Ca2Al(SO4)2ClF2·4H2O (I4/m); r²SCAN; average atomic basin volume of fluorine from Bader analysis 15.6 Å³
tetragonal Sr2CaSn9 intermetallic (P4/mmm, tetragonal); r²SCAN; magnitude of the Ca quadrupole coupling constant 0.273 MHz; highest Ca NQR frequency 0.058 MHz
orthorhombic Ce2GeNbN5 (Cmc2_1, orthorhombic); r²SCAN; ρλ product along the least favorable axis 146 ×10⁻¹⁶ Ω m²
CoNi (P-3m1); r²SCAN; elastic tensor component C11 384 GPa; elastic tensor component C12 164 GPa; elastic tensor component C13 117 GPa; elastic tensor component C33 413 GPa; elastic tensor component C44 82.9 GPa; elastic tensor component C14 -6.1 GPa
orthorhombic samarium silver arsenide (SmAgAs2) (Pnma, orthorhombic); r²SCAN; mean atoms-in-molecules (AIM) charge on Sm 1.66 e; mean atoms-in-molecules (AIM) charge on Ag 0.01 e; mean atoms-in-molecules (AIM) charge on As -0.83 e
monoclinic rubidium potassium indium bromide (Rb2K3InBr6) (C2/m, monoclinic); r2SCAN+rVV10; conduction-band density-of-states effective mass 1.2 m₀; conduction band effective density of states N_c at 300 K 3.3e+19 cm⁻³; energy separation between the two lowest conduction bands 0.35 eV; effective mass of a hole (m*_h) 4.8 m₀; m*_DOS,h 6.9 m₀; valence-band effective DOS at 300 K 4.5e+20 cm⁻³
rhombohedral Ba8P3NCl4 (R-3m, rhombohedral); HSE; computed E_gap 1.74 eV
orthorhombic Mg7Ni2In2 intermetallic (Immm, orthorhombic); r²SCAN; ε_2^inter(0.5 eV) 72; ε_2^inter(0.75 eV) 44; ε_2^inter(1 eV) 29; ε_2^inter(1.25 eV) 24; ε_2^inter(1.5 eV) 24; ε_2^inter(2 eV) 30